Computed values

crystal, system, functional, remark, lowest harmonic vibrational frequency [cm⁻¹]
gaseous Fe2(C4H14NSi2)4 (C4H14NSi2 has SMILES C[SiH](C)[N-][SiH](C)C), "from the crystal with space group P-1, 1 formula unit per primitive cell", rev-vdW-DF2, "the crystal's bond lengths may be wrong, to judge by measurements", 19